Computed values

1. the gas-phase dissociative ionization e⁻ + SnH3 → SnH2 + H⁺ + 2 e⁻: B2GP-PLYP-D3(BJ)//ωB97X-D3(BJ) (remark: not checked against measurements) thermochemical reaction threshold ΔE(0 K) 15.52 eV
2. the gas-phase dissociative ionization e⁻ + ZrCl3(dmp) → ZrCl3 + dmp⁺ (rearranged) + 2 e⁻, dmp: 3-dimethylaminopropyl: r2SCAN-D4//ωB97X-D3(BJ) (remark: not checked against measurements) thermochemical reaction threshold ΔE(0 K) 8.64 eV
3. the gas-phase ion-pair formation e⁻ + Co(O2CH) → Co⁺ + O2CH⁻ + e⁻: CCSD(T)//ωB97X-D3(BJ) (remark: not checked against measurements) thermochemical reaction threshold ΔE(0 K) 8.12 eV
4. the gas-phase dissociative ionization e⁻ + Cu(thd) → Cu⁺ + thd + 2 e⁻, thd: 2,2,6,6-tetramethyl-3,5-heptanedionato: B2GP-PLYP-D3(BJ)//ωB97X-D3(BJ) (remark: not checked against measurements) thermochemical reaction threshold ΔE(0 K) 11.41 eV
5. gas-phase dissociative ionization e⁻ + SbH2(NEtMe) → SbH(NEtMe)⁺ + H + 2 e⁻: r2SCAN-D4//ωB97X-D3(BJ) (remark: not checked against measurements) thermochemical reaction threshold ΔE(0 K) 9.17 eV
6. gas-phase dissociative ionization e⁻ + V(vinyl)Cl3 → V(vinyl)Cl2 + Cl⁺ + 2 e⁻: r2SCAN-D4//ωB97X-D3(BJ) (remark: not checked against measurements) thermochemical reaction threshold ΔE(0 K) 16.60 eV
7. gas-phase ion-pair formation e⁻ + SiHMe → SiH⁺ + CH3⁻ + e⁻: B2GP-PLYP-D3(BJ)//ωB97X-D3(BJ) (remark: not checked against measurements) thermochemical reaction threshold ΔE(0 K) 10.95 eV
8. gas-phase ion-pair formation e⁻ + HfCp → Hf⁺ + Cp⁻ + e⁻: PBE0-D3(BJ)//ωB97X-D3(BJ) (remark: not checked against measurements; an atom's spin-orbit lowering may be too small) thermochemical reaction threshold ΔE(0 K) 9.11 eV
9. gas-phase dissociative ionization e⁻ + ScH(NHMe)2 → Sc(NHMe)2⁺ + H + 2 e⁻: PBE0-D3(BJ)//ωB97X-D3(BJ) (remark: not checked against measurements) thermochemical reaction threshold ΔE(0 K) 8.50 eV
10. gas-phase ion-pair formation e⁻ + HfCl4(OMe2) → HfCl3(OMe2)⁺ + Cl⁻ + e⁻: r2SCAN-D4//ωB97X-D3(BJ) (remark: not checked against measurements) thermochemical reaction threshold ΔE(0 K) 7.11 eV
11. the gas-phase dissociative ionization e⁻ + Sr(allyl) → Sr + allyl⁺ + 2 e⁻: CCSD(T)//ωB97X-D3(BJ) (remark: not checked against measurements) thermochemical reaction threshold ΔE(0 K) 9.59 eV
12. dissociative electron capture by BiO yielding Bi⁻ + O in the gas phase: r2SCAN-D4//ωB97X-D3(BJ) (remark: not checked against measurements) thermochemical reaction threshold ΔE(0 K) 2.56 eV
13. the gas-phase dissociative ionization e⁻ + GeH(SiH3) → Ge(SiH3)⁺ + H + 2 e⁻: ωB97M-V//ωB97X-D3(BJ) (remark: not checked against measurements) thermochemical reaction threshold ΔE(0 K) 10.32 eV
14. gas-phase dissociative electron attachment e⁻ + BMe2(OiPr) → BMe(OiPr)⁻ + CH3: r2SCAN-D4//ωB97X-D3(BJ) (remark: not checked against measurements) thermochemical reaction threshold ΔE(0 K) 4.02 eV
15. electron-impact fragmentation of Hf(O)H2 gas into the cation HfH2⁺ and the atomic anion O⁻: ωB97M-V//ωB97X-D3(BJ) (remark: not checked against measurements) thermochemical reaction threshold ΔE(0 K) 13.39 eV
16. dissociative electron ionisation of an isolated VCl4 molecule giving neutral VCl3, Cl⁺ and 2 outgoing electrons: PBE0-D3(BJ)//ωB97X-D3(BJ) (remark: not checked against measurements) thermochemical reaction threshold ΔE(0 K) 16.00 eV
17. the gas-phase dissociative ionization e⁻ + BiOF → BiO⁺ + F + 2 e⁻: r2SCAN-D4//ωB97X-D3(BJ) (remark: not checked against measurements) thermochemical reaction threshold ΔE(0 K) 12.25 eV
18. electron-attachment-induced fragmentation of vapor-phase SiBr2 into SiBr⁻ and neutral Br: CCSD(T)//ωB97X-D3(BJ) (remark: not checked against measurements) thermochemical reaction threshold ΔE(0 K) 2.27 eV
19. electron-attachment-induced fragmentation of vapor-phase NbO2Cl into NbO2⁻ and neutral Cl: B2GP-PLYP-D3(BJ)//ωB97X-D3(BJ) (remark: not checked against measurements) thermochemical reaction threshold ΔE(0 K) 3.11 eV
20. gas-phase dissociative electron attachment e⁻ + MgEtCl → MgEt⁻ + Cl: CCSD(T)//ωB97X-D3(BJ) (remark: not checked against measurements) thermochemical reaction threshold ΔE(0 K) 3.96 eV
21. dissociative electron attachment to gas-phase GaH2I yielding H⁻ and GaHI: B2GP-PLYP-D3(BJ)//ωB97X-D3(BJ) (remark: not checked against measurements) thermochemical reaction threshold ΔE(0 K) 2.66 eV
22. gas-phase dissociative electron attachment e⁻ + MgHEt → MgEt⁻ + H: CCSD(T)//ωB97X-D3(BJ) (remark: not checked against measurements) thermochemical reaction threshold ΔE(0 K) 2.01 eV
23. electron-attachment-induced fragmentation of vapor-phase Hf(O)H into HfH⁻ and neutral O: PBE0-D3(BJ)//ωB97X-D3(BJ) (remark: not checked against measurements) thermochemical reaction threshold ΔE(0 K) 7.37 eV
24. dissociative electron ionisation of an isolated CFBrI2 molecule giving neutral CFI2, Br⁺ and 2 outgoing electrons: PBE0-D3(BJ)//ωB97X-D3(BJ) thermochemical reaction threshold ΔE(0 K) 14.12 eV
25. gas-phase dissociative ionization e⁻ + Zn(acac)2 → Zn(acac) + acac⁺ (rearranged) + 2 e⁻, acac: acetylacetonato: B2GP-PLYP-D3(BJ)//ωB97X-D3(BJ) (remark: not checked against measurements) thermochemical reaction threshold ΔE(0 K) 12.71 eV
26. gas-phase dissociative ionization e⁻ + AlCl2(NHMe) → AlCl2⁺ + NHMe + 2 e⁻: ωB97M-V//ωB97X-D3(BJ) (remark: not checked against measurements) thermochemical reaction threshold ΔE(0 K) 12.05 eV
27. electron-attachment-induced fragmentation of vapor-phase HfHF3 into HfF3⁻ and neutral H: r2SCAN-D4//ωB97X-D3(BJ) (remark: not checked against measurements) thermochemical reaction threshold ΔE(0 K) 2.27 eV
28. electron-impact fragmentation of SiCl3(NCO) gas into the cation SiCl2(NCO)⁺ and the atomic anion Cl⁻: PBE0-D3(BJ)//ωB97X-D3(BJ) (remark: not checked against measurements) thermochemical reaction threshold ΔE(0 K) 8.84 eV
29. gas-phase reaction e + YH → H⁺ + Y + 2e: CCSD(T)//ωB97X-D3(BJ) (remark: not checked against measurements; an atom's spin-orbit lowering may be too small) thermochemical reaction threshold ΔE(0 K) 16.45 eV
30. the gas-phase dissociative electron attachment e⁻ + SiH3Et → SiH3⁻ + C2H5: ωB97M-V//ωB97X-D3(BJ) (remark: not checked against measurements) thermochemical reaction threshold ΔE(0 K) 2.18 eV
31. dissociative electron attachment to gas-phase WOBr4 yielding O⁻ and WBr4: B2GP-PLYP-D3(BJ)//ωB97X-D3(BJ) (remark: not checked against measurements) thermochemical reaction threshold ΔE(0 K) 4.84 eV
32. gas-phase dissociative ionization e⁻ + SiF3(NEt2) → SiF3⁺ + NEt2 + 2 e⁻: r2SCAN-D4//ωB97X-D3(BJ) (remark: not checked against measurements) thermochemical reaction threshold ΔE(0 K) 13.39 eV